DFT results

formula; symmetry; theory; remark; formation enthalpy [eV per atom]
Zn₃Cd₅SeTe₇; Pmm2, #25; SevenNet-0 (machine-learned potential); -; -0.5
HfTi₄MoN₆; C2/m, #12; DFT-r2SCAN; -; -1.7
Sc₃CF₃; R3̄, #148; HSE06+D3(BJ); doubtful: it includes the strain energy of another functional's geometry; -2.6
V₁₂Ge₃As; Fm3̄, #202; rMS-RPBEl; doubtful: it includes the strain energy of another functional's geometry; -0.4